{"compound": "monoclinic ZrO₂", "space_group": "No. 14", "system": "S dopant on an O site, charge +1, spin 1/2, on the O site with 3 Zr at a mean 2.09 Å, about C1 symmetry, nucleus: Zr with 6 O at 2.07 to 2.20 Å and 1 S at 2.47 Å, 2.47 Å from the atom with the most spin", "method": "PBEsol on HSE06 geometries", "remark": "this charge is never the stable one; the isotropic part is numerically unsure by about 3 MHz; the isotropic part lacks core polarization", "isotropic ⁹¹Zr hyperfine coupling a [MHz]": 6.63}